Simulation summary

According to PBE, tetragonal BeSO$_{4}$ (remark: without LO-TO splitting) has a highest phonon wavenumber at q = 0 (without LO–TO splitting) of 1072 1/cm.

At the PBE level, Ti$_{2}$SiGe (P2/m) (remark: without LO-TO splitting) shows a highest phonon wavenumber at q = 0 (without LO–TO splitting) of 336 1/cm.

At the PBE level, RuAl (P$\bar{6}$m2) (remark: without LO-TO splitting) shows a highest phonon wavenumber at q = 0 (without LO–TO splitting) of 379 1/cm.

At the r2SCAN level, Cd$_{2}$AgIn (F$\bar{4}$3m) (remark: without LO-TO splitting) shows a highest phonon wavenumber at q = 0 (without LO–TO splitting) of 102 1/cm.